Computed values

1. bilayer of a-SiO₂ on top of a-InGaZnO₄, Zn atom (bonded to 4 O at 1.92 to 2.21 Å; 2.6 Å from the defect's centre; 6.2 Å into the amorphous InGaZnO4 from the interface) at an O vacancy with added F (charge +1; 6.4 Å into the amorphous InGaZnO4 from the interface) in a stack: HSE06 hybrid DFT (remark: one small model of the interface) ground-state Zn partial charge from intrinsic atomic orbitals 1.52 e
2. amorphous indium-zinc oxide (1:2 In:Zn), O atom (bonded to 2 In and 2 Zn; 2.41 Å from the defect) at interstitial H (charge -1; as H on metal; nearest metals Zn at 1.8 Å, In at 1.9 Å, In at 2.3 Å, Zn at 2.8 Å and Zn at 3.2 Å): r2SCAN meta-GGA (remark: such values missed their lab check; a learned potential made the glass; usually not the lowest form at this charge; includes a lasting rearrangement of the glass) ¹⁷O quadrupole coupling constant (C_Q) 2.82 MHz, asymmetry ηQ of the quadrupole coupling tensor 0.72
3. O vacancy with 2 Al substituting for 2 neighboring Hf near the a-HfO₂/a-InGaZnO₄ interface, 5.7 Å into the amorphous HfO2 from interface 1: r2SCAN meta-GGA (remark: one site in one model; a metastable level in HSE06; the glass itself may hold the carrier; the defect moves or rebonds away from this site; includes a wider rearrangement of the stack; the same calculation in HSE06 missed its lab check) (+2/+1) charge transition level above the VBM of amorphous InGaZnO₄ 1.06 eV
4. cleavage of the Si–O bond by HF in water for the Si(OH)₂F-OSi(OH)₃ cluster model of SiO₂, 1 further explicit water, etchant at 1 mol/L, associative path: r²SCAN-D4/SMD//B3LYP-D4 (remark: this method missed its lab check) relative Gibbs energy of TS4 (Si-O bond breaking, 25 °C, separated reactants set to zero) 31.2 kJ mol⁻¹, Gibbs free energy change from the separated reactants to the product complex at 25 °C 5.4 kJ mol⁻¹
5. the reaction Al(C2H5)3* → Al(C2H5)2* + C2H5* on Al-terminated θ-CuAl2(001) precovered with 1.1 hfac per nm², 1.83 nm² cell, hfac: hexafluoroacetylacetonate: RPBE//rev-vdW-DF2 (remark: the surface itself rearranges; the reactant is unbound in this method, so this means little) Ea from the adsorbed reactant 0.12 eV
6. reactant complex of the gas-phase abstraction Co(acac)2 + NH2 → Co(CH3C(O)CHC(CH2)O)(acac) + NH3, quintet; acac: acetylacetonate: ωB97X-D3(BJ) entropy minus the summed entropies of the isolated reactants, all at 1 bar and 298 K -133.9 J/(mol K), length of the extra cobalt-nitrogen bond connecting the two reaction partners 1.85 Å, Co-N MBO (additional reactant–reactant bond) 1.02, Hirshfeld group charge Q of the atoms originating from the first reactant 0.04 e, summed atomic spin populations Σρ_spin of the reactant 1 fragment 3.42
7. Si0.5Ge0.5(100), with OH on each dimer's Si and H on its Ge, on alternate sides of the row, band of the antisymmetric deformation of CH3 bonded to N (12 modes per cell) at the reacting site after the step O-H* + Hf(NMe2)4 → O-Hf(NMe2)3* + HNMe2, 1.2 nm² cell: DFT (PBEsol) (remark: not checked against measurements; one random arrangement of the alloy; the product may have lower forms) out-of-plane IR intensity per cell 34 km/mol
8. homogeneous gas-phase protolytic reaction between SiHCl₃ and CH₃C(O)OH producing SiCl₃OC(CH₃)(O) and H₂: transition-state theory with Eckart tunneling on CCSD(T)//ωB97X-D3(BJ) (remark: the same calculation in ωB97M-V missed its lab check on rates) log10 of the high-pressure-limit rate constant (cm³ molecule⁻¹ s⁻¹) at 100 °C -27.5, log10 of the high-pressure-limit rate constant (cm³ molecule⁻¹ s⁻¹) at 200 °C -25.0, log10 of the high-pressure-limit rate constant (cm³ molecule⁻¹ s⁻¹) at 300 °C -23.2, log10 of the high-pressure-limit rate constant (cm³ molecule⁻¹ s⁻¹) at 400 °C -22.0
9. hydroxylated (101) face of α-cristobalite SiO₂ with 4.9 OH nm⁻² present as single silanols, band of the symmetric N-H stretch of NH2 bonded to Hf (one mode per cell) at the reacting site after the step O-HfBr3* + NH3 → O-HfBr2(NH2)* + HBr (earlier: HfBr4 binds at O-H and loses Br as HBr), 1.6 nm² cell: DFT (PBEsol) (remark: not checked against measurements; another conformer than in r2SCAN+rVV10; the product may have lower forms; rough, from few k-points) in-plane infrared intensity Ix + Iy per cell 46 km/mol
10. amorphous InGaZnO₄ slab bearing 6.9 OH per square nanometer of surface, band of the scissor of SiH2 bonded to N and O (mixed with the C-C stretch of CH3 bonded to C; one mode per cell) at the reacting site before the step O-SiH2(NEt2)* + H2O → O-SiH2(OH)* + HNEt2 (earlier: SiH2(NEt2)2 binds at O-H and loses NEt2 as HNEt2), 1.2 nm² cell: r²SCAN+rVV10 (remark: one small patch, and a learned potential made the glass) contribution of the assigned motion to the band 17 %
11. oxidative addition reaction Pt(CH₂CHCH₂)₂ + HCl → PtH(CH₂CHCH₂)₂Cl in the gas phase: transition-state theory with Eckart tunneling on PBE0-D3(BJ)//ωB97X-D3(BJ) (remark: the same calculation in ωB97M-V missed its lab check on rates; may be far slower at low pressure) log10 of the high-pressure-limit rate constant (cm³ molecule⁻¹ s⁻¹) at 100 °C -24.3, log10 of the high-pressure-limit rate constant (cm³ molecule⁻¹ s⁻¹) at 200 °C -21.9, log10 of the high-pressure-limit rate constant (cm³ molecule⁻¹ s⁻¹) at 300 °C -20.2, log10 of the high-pressure-limit rate constant (cm³ molecule⁻¹ s⁻¹) at 400 °C -19.1
12. EtOH adsorbed on bare rutile GeO2(110), coverage 0.93 per nm², intact: r²SCAN+rVV10 (remark: depends on the slab's thickness) adsorption energy, negative when adsorption is favourable -1.86 eV
13. amorphous indium-zinc oxide (1:3 In:Zn), O atom (bonded to 1 In and 3 Zn; 2.90 Å from the defect) at an O vacancy holding one H (charge +1; as H on metal; the missing O was bonded to 1 In and 3 Zn; nearest metals Zn at 2.0 Å, Zn at 2.1 Å, In at 2.4 Å, Zn at 2.8 Å and Zn at 3.4 Å): r2SCAN meta-GGA (remark: such values missed their lab check; a learned potential made the glass) ¹⁷O quadrupole coupling constant (C_Q) 0.80 MHz, asymmetry ηQ of the quadrupole coupling tensor 0.64
14. bare monoclinic HfO2(-111), N atom (in C6H4N3; bonded to 2 N, and to Hf of the surface) of reacted benzotriazole (split into C6H4N3 (on Hf) and H (on O)), coverage 0.76 per nm²: r²SCAN ΔSCF on r²SCAN+rVV10 geometries (remark: its lab check passed, but had no case like this; other products may be lower) N 1s binding energy (referenced to the vacuum level of the adsorbate-free surface, calibrated to one measured line) 405.23 eV
15. amorphous multicomponent oxide with In, Ga and Zn cations in a mole ratio of 2:2:1, O atom (neighbours Ga at 1.89 Å (which has 5 O), Zn at 2.01 Å (5 O), In at 2.07 Å (6 O), In at 2.15 Å (6 O)), defect-free, quenched sample 5, 1 eV broadening, energy scale calibrated to ZnO's measured peak: r²SCAN with a full core hole (remark: not checked against measurements; a learned potential made the glass) X-ray absorption cross-section σ at O K-edge peak 1 of 3 1.27 Mb, O K-edge XANES peak height (absolute cross section, 2nd of 3 peaks) 0.66 Mb, oxygen K-edge X-ray absorption cross section at peak 3 of 3 0.70 Mb
16. gaseous Sn(OH)(dmap), name: (1-dimethylamino-2-propoxo)(hydroxo)tin: G0W0@ωB97X-D3(BJ)//ωB97X-D3(BJ) (remark: not checked against measurements) EB of occupied level 14 (numbered from the HOMO, degenerate levels grouped) 15.7 eV, EB of occupied level 15 (numbered from the HOMO, degenerate levels grouped) 16.6 eV, EB of occupied level 16 (numbered from the HOMO, degenerate levels grouped) 17.4 eV, EB of occupied level 17 (numbered from the HOMO, degenerate levels grouped) 18.9 eV, EB of occupied level 18 (numbered from the HOMO, degenerate levels grouped) 20.5 eV, EB of occupied level 19 (numbered from the HOMO, degenerate levels grouped) 22.7 eV
17. interstitial hydrogen in amorphous indium silicon oxide (In:Si = 14:1), 152-atom sample no. 4, Fermi level at the conduction band minimum, against ½H2: HSE06 (relaxed in HSE06) (remark: a learned potential made the glass; not checked against measurements) formation energy of the energetically most favourable site, charge +1 -1.32 eV, most-stable-site formation energy (charge -1, only hydridic H counted at -1) 1.50 eV
18. ordered Mg₀.₂₅Zn₀.₇₅Se (No. 215), As_Se, an ordered alloy: DD-RSH-CAM (remark: a further charge may be stable; this method missed its lab check) q_min (lowest stable charge state) -1 e
19. amorphous multicomponent oxide with In, Ga and Zn cations in a mole ratio of 4:2:3, In atom (with a share of the trapped electrons; neighbours O at 2.12, 2.15 and 2.26 Å; nearest metal Zn at 2.80 Å; 1.91 Å from the defect) at an O vacancy (charge 0; the missing O was bonded to 2 In and 2 Zn; nearest metals Zn at 1.8 Å, In at 1.9 Å, Zn at 2.1 Å, In at 2.4 Å and Ga at 3.4 Å): r2SCAN meta-GGA (remark: such values missed their lab check, which had only other elements; a learned potential made the glass) nuclear quadrupole interaction constant C_Q(¹¹⁵In) 314 MHz, asymmetry ηQ of the quadrupole coupling tensor 0.35
20. clean Mo(110) surface, band of the symmetric Mo-Cl stretch of Cl bonded to two Mo (one mode per cell) at the reacting site after the step MoCl5 → MoCl4* + Cl*, 1.1 nm² cell: r²SCAN+rVV10 (remark: not checked against measurements; the product may have lower forms) out-of-plane IR intensity per cell 0.0 km/mol
21. Ni3Si (Pm-3m), interstitial Ar, most stable site, Ar takes a site of Si and pushes that atom out, Ar next to 11 Ni and 1 Si, one Si atom moved from its own site to a site of Ni, host Ni displaced off the lattice sites: r2SCAN meta-GGA (remark: rough, from a coarse k-mesh) relaxation volume ΔV_rel 30.9 Å^3
22. amorphous indium-gallium oxide (1:5 In:Ga), Ga atom (bonded to 5 O; 3.92 Å from the defect) at an O vacancy holding one H (charge -1; as H on metal; the missing O was bonded to 1 In and 2 Ga; nearest metals Ga at 1.4 Å, Ga at 1.6 Å, In at 2.4 Å, Ga at 2.9 Å and Ga at 3.4 Å): r2SCAN meta-GGA (remark: not checked against measurements; a learned potential made the glass; metals trap two of the electrons, and in HSE06 such forms are almost never as stable as charge +1; without the cell's charged background, about 0.2 eV higher per unit of positive charge; with the core hole its sign may differ) Ga 1s BE shift (initial state only) vs. mean Ga BE of the defect-free film -0.18 eV, defect-induced initial-state shift in the Ga 1s binding energy of the same atom -0.15 eV
23. a-LaAlO₃, reaction La-O + CH3OH → La-OCH3 + H-O of one molecule with one La-O bond, at one 2.68 Å bond picked as typical, with the attacked La bonded to 6 O, and the leaving O to 1 Al and 3 La at angles of 92°, 100° and 141° to the bond: r²SCAN+rVV10 (remark: barely checked against measurements; a learned potential made the glass; other bonds change too; probably about 0.2 eV too low, to judge by coupled cluster on molecules; the search is unsure in glasses with a metal; the attacked bond doesn't fully break) energy of the activated complex relative to the free gas and the bare glass 2.73 eV, barrier to reaction from the molecule's energetically most favourable state beside the bond 0.94 eV
24. layered hexagonal (held flat) GaN with Ca on 8.33% of the cation sites and Si on 8.33% of the cation sites, clamped to the wurtzite phase's (0001) plane at 0% biaxial strain, one quasi-random Ga40Ca4Si4N48 cell: DFT-LDA (remark: not checked against measurements) total energy difference with respect to the wurtzite-phase film 536.4 meV per formula unit
25. m-ZrO₂, Cᵢ, net spin 1 μB at charge +3 and 0 μB at charge +2, in a metastable form at charge +2: r2SCAN meta-GGA (remark: one charge is never the lowest (negative U); such values missed their lab check) relaxation energy in charge state +3, from the equilibrium geometry of charge state +2 1.70 eV, Huang–Rhys factor in charge state +3, starting from the geometry of charge state +2 35, effective phonon energy at charge +3, +3/+2 configuration coordinate 44 meV, relaxation energy in charge state +2, from the equilibrium geometry of charge state +3 1.61 eV, Huang–Rhys factor in charge state +2, starting from the geometry of charge state +3 31, effective phonon energy at charge +2, +3/+2 configuration coordinate 48 meV
26. amorphous In-Ga-Zn oxide (In:Ga:Zn = 2:1:1), O atom (neighbours Ga at 1.88 Å (which has 4 O), Ga at 2.01 Å (4 O), Zn at 2.07 Å (4 O), In at 2.24 Å (5 O); 2.52 Å from the defect) at an O vacancy (charge +2; the missing O was bonded to 2 Ga and 1 Zn; nearest metals Ga at 1.8 Å, Zn at 1.9 Å, Ga at 2.7 Å, Ga at 2.7 Å and Ga at 3.4 Å), 1 eV broadening, energy scale calibrated to ZnO's measured peak: r²SCAN with a full core hole (remark: not checked against measurements; a learned potential made the glass) X-ray absorption cross-section σ at O K-edge peak 1 of 2 1.42 Mb, O K-edge XANES peak height (absolute cross section, 2nd of 2 peaks) 0.96 Mb
27. MFM capacitor at V = 0 (film: Pca21 Hf₀.₅Zr₀.₅O₂ (111), both electrodes: Ru (0001)), 6 cation planes thick, ordered alloy, hcp Ru strained to fit the film, abrupt single-domain model, polarization counted from cubic fluorite, with Zr in place of all the outermost cations at its top interface, polarized away from the top interface, planes counted from the interface that the polarization points away from: r²SCAN+rVV10 (remark: not checked against measurements) out-of-plane polar displacement of cations relative to anions in cation layer 1 0.17 Å, out-of-plane polar displacement of cations relative to anions in cation layer 2 0.19 Å, out-of-plane polar displacement of cations relative to anions in cation layer 3 0.18 Å, out-of-plane polar displacement of cations relative to anions in cation layer 4 0.18 Å, out-of-plane polar displacement of cations relative to anions in cation layer 5 0.18 Å, out-of-plane polar displacement of cations relative to anions in cation layer 6 0.23 Å
28. zinc-blende ZnSe, C_Se, charge -2, no free-carrier scattering, 1e20 defects/cm³: HSE06 (partly with r²SCAN force constants) + T-matrix and Boltzmann transport (remark: the same calculation in r2SCAN missed its lab check on dopants that give free carriers; the defect's scattering is probably a little low) phononic thermal conductivity kph at 200 K 19.3 W/(m K), phononic thermal conductivity kph at 400 K 10.0 W/(m K), phononic thermal conductivity kph at 600 K 6.54 W/(m K)
29. TaN (No. 225): PBEsol + non-self-consistent spin-orbit coupling on rescaled r²SCAN geometries (remark: not checked against measurements) bulk ballistic G/A along [001] (T = 300 K) 1.41 ×10¹⁵ S/m²
30. solid Ga(CNtBu)(tBu)3, molecular crystal, space group P21/c, 8 formula units per primitive cell: rev-vdW-DF2 (remark: this method missed its lab check on differences between like compounds; this functional's sublimation energies depend on the pseudopotentials) static-lattice sublimation energy 115.5 kJ mol⁻¹, ΔH_subl at 298 K (est., static energy less 2RT) 110.6 kJ mol⁻¹, rigid-molecule static sublimation energy (in-crystal molecular geometry) 117.8 kJ mol⁻¹, energy change upon gas-phase geometry optimization of a molecule extracted from the crystal -2.3 kJ mol⁻¹
31. W_Ga with added H near the a-Al₂O₃/a-InGaZnO₄ interface, 2.6 Å into the amorphous InGaZnO4 from interface 2: r2SCAN meta-GGA (remark: one site in one model; includes a wider rearrangement of the stack; an unsure charge correction; its depth differs with its charge; not checked against measurements) binding energy (positive if bound) relative to interstitial H 4.7 Å into the amorphous InGaZnO₄, Fermi level at the VBM of amorphous InGaZnO₄ -0.10 eV, binding energy of H relative to interstitial H at 4.7 Å into the amorphous InGaZnO₄, positive for bound, EF at the a-InGaZnO₄ midgap -0.10 eV, Eb (positive if bound) vs. interstitial H 4.7 Å into amorphous InGaZnO₄, EF at the conduction band minimum of amorphous InGaZnO₄ -0.10 eV
32. diamond cubic Si (Fd-3m), As on Si's site next to interstitial Si, net spin 0 μB at charge +1 and 1 μB at charge 0: r2SCAN meta-GGA (remark: it has rearranged away from the named sites; such values missed their lab check) relaxation energy in charge state +1, from the equilibrium geometry of charge state 0 0.24 eV, relaxation energy in charge state 0, from the equilibrium geometry of charge state +1 0.28 eV